DFT results

amorphous InGaZnO4, Ga atom (bonded to 4 O; 3.81 Å from the defect) at an O vacancy (charge 0; the missing O was bonded to 2 Ga and 1 Zn; nearest metals Ga at 2.3 Å, Zn at 2.7 Å, Ga at 3.1 Å, Ga at 3.2 Å and Zn at 3.5 Å)
functional: DFT (r2SCAN)
remark: such values missed their lab check; a learned potential made the glass; includes a lasting rearrangement of the glass
⁷¹Ga C_Q: 11.3 MHz
quadrupolar asymmetry: 0.70

amorphous InGaZnO_x (In/Ga/Zn molar ratio 1/3/2), Ga atom (neighbours O at 1.85, 1.95, 2.05 and 2.07 Å; H at 1.55 Å; nearest metal Ga at 3.06 Å; 1.55 Å from the defect) at interstitial H (charge -1; as H on metal; nearest metals Ga at 1.5 Å, Zn at 2.6 Å, Ga at 3.0 Å, Ga at 3.0 Å and Ga at 3.1 Å)
functional: HSE06 on r²SCAN geometries
remark: such values missed their lab check; a learned potential made the glass; usually not the lowest form at this charge
⁷¹Ga C_Q: -41.3 MHz
quadrupolar asymmetry: 0.28

amorphous gallium-zinc oxide (5:1 Ga:Zn), Ga atom (bonded to 5 O and 1 H; to 4 O without the defect; 1.84 Å from the defect) at an O vacancy holding one H (charge +1; as H on metal; the missing O was bonded to 3 Ga; nearest metals Ga at 1.8 Å, Ga at 2.0 Å, Ga at 2.0 Å, Zn at 3.2 Å and Ga at 3.4 Å)
functional: HSE06 on r²SCAN geometries
remark: such values missed their lab check; a learned potential made the glass; includes a lasting rearrangement of the glass
⁷¹Ga C_Q: -21.5 MHz

amorphous InGaZnO_x (In/Ga/Zn molar ratio 1/1/4), Ga atom (bonded to 4 O at 1.79 to 1.90 Å), defect-free, quenched sample 4
functional: r²SCAN with semicore states
remark: such values missed their lab check; a learned potential made the glass; the sign means little, as η is near 1
⁷¹Ga C_Q: 15.5 MHz

amorphous Ga2O3, Ga atom (bonded to 5 O at 1.87 to 2.07 Å), defect-free, quenched sample 4
functional: r²SCAN with semicore states
remark: such values missed their lab check; a learned potential made the glass
⁷¹Ga C_Q: -16.6 MHz

amorphous InGaZnO_x (In/Ga/Zn molar ratio 1/2/1), Ga atom (bonded to 5 O at 1.84 to 2.06 Å), defect-free, quenched sample 2
functional: r²SCAN with semicore states
remark: such values missed their lab check; a learned potential made the glass; the sign means little, as η is near 1
⁷¹Ga C_Q: -14.0 MHz

amorphous InGaZnO_x (In/Ga/Zn molar ratio 4/2/3), Ga atom (bonded to 4 O; 2.48 Å from the defect) at interstitial H (charge -1; as a hydroxyl; nearest metals Zn at 2.4 Å, Zn at 2.4 Å, Ga at 2.5 Å, Zn at 2.6 Å and Ga at 2.8 Å)
functional: LAK on r²SCAN geometries
remark: such values missed their lab check; a learned potential made the glass; it may ionize in a larger cell; metals trap two of the electrons, and in HSE06 such forms are almost never as stable as charge +1
⁷¹Ga C_Q: -14.8 MHz

amorphous gallium-zinc oxide (1:2 Ga:Zn), Ga atom (bonded to 4 O; 3.85 Å from the defect) at interstitial H (charge +1; as a hydroxyl; nearest metals Ga at 2.4 Å, Zn at 2.4 Å, Zn at 2.4 Å, Zn at 2.7 Å and Zn at 2.9 Å)
functional: HSE06 on r²SCAN geometries
remark: such values missed their lab check; a learned potential made the glass; includes a lasting rearrangement of the glass
⁷¹Ga C_Q: -8.0 MHz

amorphous gallium-zinc oxide (1:1 Ga:Zn), Ga atom (bonded to 5 O at 1.85 to 1.97 Å), defect-free, quenched sample 2
functional: HSE06 on r²SCAN geometries
remark: such values missed their lab check; a learned potential made the glass
⁷¹Ga C_Q: 24.2 MHz

amorphous In-Ga-Zn oxide (In:Ga:Zn = 2:1:2), Ga atom (bonded to 4 O at 1.82 to 1.87 Å), defect-free, quenched sample 1
functional: r²SCAN with semicore states
remark: such values missed their lab check; a learned potential made the glass
⁷¹Ga C_Q: 11.9 MHz

amorphous gallium-zinc oxide (1:5 Ga:Zn), Ga atom (bonded to 4 O; 3.45 Å from the defect) at an O vacancy holding two H (charge 0; as two H on metals; the missing O was bonded to 4 Zn; nearest metals Zn at 1.7 Å, Zn at 1.8 Å, Zn at 2.8 Å, Zn at 2.9 Å and Zn at 3.7 Å)
functional: LAK on r²SCAN geometries
remark: such values missed their lab check; a learned potential made the glass
⁷¹Ga C_Q: -22.0 MHz

amorphous gallium-zinc oxide (2:1 Ga:Zn), Ga atom (bonded to 5 O; to 4 O without the defect; 2.83 Å from the defect) at interstitial H (charge -1; as a hydroxyl; nearest metals Zn at 2.4 Å, Zn at 2.5 Å, Zn at 2.6 Å, Zn at 2.8 Å and Ga at 2.8 Å)
functional: LAK on r²SCAN geometries
remark: such values missed their lab check; a learned potential made the glass; metals trap two of the electrons, and in HSE06 such forms are almost never as stable as charge +1; includes a lasting rearrangement of the glass
⁷¹Ga C_Q: -14.9 MHz